Simulation summary

Within r²SCAN, fluorite americium dioxide ((001) plane strained biaxially by +1.5%) is found to have a net moment of 1.7 μB/atom.
Ir6 Mn1 Ta1 (#123) was studied in mBEEF, where its net moment equals 0.4 μB/atom.